At the r²SCAN level, substitutional In on the Sn site (site 2 of 2) in Sn$_{3}$Ca$_{9}$O$_{2}$ [P-3m1] (1 in 6) shows a net magnetic moment of the simulation cell (spin only) of 1 μ_B and a maximum local spin moment of 0.086 μ_B.
At the GGA-PBEsol level, substitutional Ru on the Co site (site 3 of 3) in Co$_{3}$W [I4/mmm] (1 in 24) (remark: doubtful) shows a net magnetic moment of the simulation cell (spin only) of 0.002 μ_B.